Calculated properties

MgZnSe2 [P3m1] was studied in PET-OMat-S+D3(BJ) (machine-learned potential), where its Hill shear modulus equals 19.01 GPa, its isotropic Young's modulus in the Voigt–Reuss–Hill (VRH) scheme equals 51.16 GPa, its energy difference ΔE with respect to the R3m phase equals 1.02 meV atom⁻¹, its Poisson's ratio (Voigt–Reuss–Hill average) equals 0.346, its isotropic aggregate VP equals 4.363 km s⁻¹ and its vt (polycrystal) equals 2.119 km s⁻¹. CoNiAl [I4mm] was studied in PET-OMat-S (machine-learned potential), where its Hill shear modulus equals 61.17 GPa, its isotropic Young's modulus in the Voigt–Reuss–Hill (VRH) scheme equals 162.9 GPa, its Poisson's ratio (Voigt–Reuss–Hill average) equals 0.332, its isotropic aggregate VP equals 5.918 km s⁻¹, its vt (polycrystal) equals 2.971 km s⁻¹ and its ΘD (elastic) equals 438.9 K. Pb2GeSi5 [Cm] was studied in PET-OMat-S (machine-learned potential), where its Hill shear modulus equals 28.79 GPa and its isotropic Young's modulus in the Voigt–Reuss–Hill (VRH) scheme equals 74.04 GPa. ordered Si₀.₅Ge₀.₅ [#8] was studied in PET-OMAD-S (machine-learned potential), where its Hill shear modulus equals 46.33 GPa and its isotropic Young's modulus in the Voigt–Reuss–Hill (VRH) scheme equals 115.5 GPa. ordered RuGe₀.₂₅Si₀.₇₅ [#146] was studied in PET-MAD-S 1.6 (machine-learned potential), where its Hill shear modulus equals 69.37 GPa, its isotropic Young's modulus in the Voigt–Reuss–Hill (VRH) scheme equals 181.6 GPa, its C11 equals 265.6 GPa, its C12 equals 111.3 GPa, its C13 equals 98.51 GPa and its C33 equals 278.8 GPa. Within SevenNet-0 (machine-learned potential), Al₂O₃STl₂ [#166] is found to have a Hill shear modulus of 23.21 GPa, an isotropic Young's modulus in the Voigt–Reuss–Hill (VRH) scheme of 62.62 GPa, a C11 of 143.4 GPa, a C12 of 71.22 GPa, a C13 of 31.18 GPa and a C33 of 94.84 GPa. Within PET-OMat-S (machine-learned potential), the mercury tin selenide HgSnSe₂ [#166] is found to have a Hill shear modulus of 6.24 GPa, an isotropic Young's modulus in the Voigt–Reuss–Hill (VRH) scheme of 17.98 GPa, a C11 of 68.67 GPa, a C12 of 42.98 GPa, a C13 of 39.70 GPa and a C33 of 65.79 GPa. Within GFN1-xTB (tight binding), ordered GaSb₀.₂₅As₀.₇₅ [#215] is found to have a Hill shear modulus of 25.20 GPa, an isotropic Young's modulus in the Voigt–Reuss–Hill (VRH) scheme of 65.89 GPa, a C11 of 81.34 GPa, a C12 of 44.73 GPa, a C44 of 31.22 GPa and a Poisson's ratio (Voigt–Reuss–Hill average) of 0.307.